Task: estimate the DFT-r2SCAN result for Ca4Au2S (P2_1/m, #11).
Answer: formation energy -0.94 eV/atom